Calculated properties

a single Mo adatom on monolayer WS2, unreacted with the surface | DFT-PBEsol (remark: the same calculation in r2SCAN+rVV10 missed its lab check) | binding energy against the free atom (positive if bound): 1.51 eV
gas-phase reaction ReCp(CO)2(PH3) → ReCp(CO)2 + PH3 | r2SCAN-D4//PBE0-D3(BJ) (remark: not checked against measurements) | bond dissociation enthalpy at 298 K: 236.7 kJ/mol
hydroxylated m-ZrO2(-111) with 4.5 bridging OH/nm², reaction [C5H13O2Si]* + HfCl4 → Cl* + [C5H13O2Si]HfCl3* at a full inhibitor layer of trimethoxy(propyl)silane (bound by Si(nPr)(OMe)3 + H* → SiC5H13O2* + CH4O; 2.3 per nm²), less one molecule per cell,, 1.33 nm² supercell | r2SCAN+rVV10 (remark: not checked against measurements) | transition-state energy (relative to the separated reactants): 0.02 eV | activation barrier (from the adsorbed state): 3.22 eV
the aqueous equilibrium [Co(NH3)(H2O)5]²⁺ + NH3 ⇌ [Co(NH3)2(H2O)4]²⁺ + H2O | PBE0-D3(BJ)/SMD//B3LYP-D4 with no outer waters (remark: the same calculation in ωB97M-V/SMD missed its lab check; the method's mean absolute error on like measurements is 8.8 log units) | log10 of the binding constant at 25 °C: 4.5
an isolated pair of neutral Br and Sb atoms, lowest electronic state found, relative to the separate atoms | scalar-relativistic LDA (remark: not checked against measurements) | interaction energy (0.7 Å apart): 883.7 eV | interaction energy (0.8 Å apart): 537.1 eV | interaction energy (0.9 Å apart): 329.5 eV | interaction energy (1 Å apart): 208.1 eV | interaction energy (1.1 Å apart): 135.4 eV | interaction energy (1.2 Å apart): 89.70 eV
rhodium silicide (Pnma), Rh excess of 0.2 at.% | PBEsol + transition-state theory with r2SCAN vibrations (remark: the same calculation in r2SCAN missed its lab check on diffusion in compounds; a lower path may exist) | Arrhenius activation energy at 300 °C of the net-transport (not tracer) diffusivity of Si (along a): 1.80 eV | log10 of the net-transport (not tracer) diffusivity of Si in cm²/s at 100 °C (along a): -29.8 | log10 of the net-transport (not tracer) diffusivity of Si in cm²/s at 300 °C (along a): -21.3 | log10 of the net-transport (not tracer) diffusivity of Si in cm²/s at 400 °C (along a): -18.9
polar orthorhombic (Pca21) Hf0.5Zr0.5O2 with Ga on 6.25% of the cation sites and compensating vacancies on 1.56% of the O sites, (001) film at +2% biaxial strain, one quasi-random Hf15Zr15Ga2O63 cell, single domain, axis 1 the long one and 3 along the polarization as counted from fluorite | DFT-r2SCAN (remark: not checked against measurements) | piezoelectric constant e33: -1.92 C/m² | piezoelectric constant e31: -3.35 C/m² | piezoelectric constant e32: -1.92 C/m² | piezoelectric constant e15: -0.67 C/m² | piezoelectric constant e24: 0.59 C/m²
the reaction CpH* → (Cp)* + H* on Al/Ni-terminated NiAl(110) precovered with 6.4 Al(CH3) per nm², 0.94 nm² cell | r2SCAN+rVV10//rev-vdW-DF2 (remark: the same calculation in rev-vdW-DF2 missed its lab check on clean surfaces' barriers; the layer rearranges into a higher form than its reference, and a lower one may exist) | activation barrier from the adsorbed reactant: 2.30 eV | reverse activation barrier from the separately adsorbed products: 1.15 eV | energy of the transition state relative to the gas-phase reactant: 2.02 eV
polar orthorhombic (Pca21) ZrO2 with Ti on 12.5% of the cation sites, (111) film at -2% biaxial strain, one quasi-random Zr28Ti4O64 cell, single domain, axis 1 the long one and 3 along the polarization as counted from fluorite | r2SCAN+rVV10 (remark: not checked against measurements) | piezoelectric constant d33,f of a clamped film (along its normal): -3.93 pm/V
hcp Ru(10-10) with a thin SiOCH capping layer generated by melt-quench, layer areal density 63 atoms nm⁻², mean over 2 realizations, cleaved with the outermost plane 0.78 Å above the second, in-plane cell area 92 Å² | DFT-r2SCAN (remark: a learned potential made the layer) | mean Ru-C bond length between added atoms and the substrate: 2.12 Å | mean Ru-H bond length between added atoms and the substrate: 1.85 Å | mean Ru-O bond length between added atoms and the substrate: 2.28 Å
fluorine substituting for oxygen in amorphous indium gallium zinc oxide (In:Ga:Zn = 1:3:6), in place of an O atom that had two Ga neighbors at 1.82 and 1.83 Å and one Zn neighbor at 1.98 Å | DFT-r2SCAN (remark: a learned potential made the glass; not checked against measurements; one site in one model; the ion has left its site, so it's more like an interstitial near a neutral vacancy) | transition level below conduction band (+1/-1): -0.38 eV
Ge DB (Ge_2Si back-bonded) near SiO2/relaxed Si0.25Ge0.75(001), 0.5 Å into the Si0.25Ge0.75 from interface 2, total charge 0, reaction: Ge• + H2 → Ge-H + H | DFT-r2SCAN (remark: one path at one site in one model; the released atom ends up bonded, not free; more than one step, with one saddle converged; the same calculation in HSE06 missed its lab check) | forward barrier: 1.45 eV
gas-phase dissociative ionization e⁻ + Si(OH)(OEt) → Si(OEt)⁺ + OH + 2 e⁻ | PBE0-D3(BJ)//ωB97X-D3(BJ) (remark: not checked against measurements) | thermochemical threshold energy at 0 K: 11.35 eV
fragmentation of gaseous In(OSiH3) into In⁻ and SiH3O upon electron attachment | PBE0-D3(BJ)//ωB97X-D3(BJ) (remark: not checked against measurements; an atom's spin-orbit lowering may be too small) | thermochemical threshold energy at 0 K: 3.88 eV
germanium (space group Fd-3m) substitutionally doped with thallium to 3.4×10²⁰ atoms/cm³ (0.781 atomic percent), neutral dopants arranged periodically, fixed undoped r2SCAN cell, without spin-orbit interaction, Ec evaluated at L | LAK on r2SCAN geometries (remark: not checked against measurements) | shift of the valence band edge on doping (aligned at the host's cores): 0.120 eV | spectral weight kept by the valence band edge: 87 % | share of the valence band edge on Tl: 4.0 % | shift of the conduction band edge on doping (aligned at the host's cores): 0.023 eV | spectral weight kept by the conduction band edge: 98 % | share of the conduction band edge on Tl: 0.2 %
gas-phase reaction WCl4 + NH3 → WCl3(NH2) + HCl | CCSD(T)//PBE0-D3(BJ) (remark: not checked against measurements; the barrier from the reactants' complex may be much higher) | activation enthalpy at 298 K (one step, from separated reactants): 45.6 kJ/mol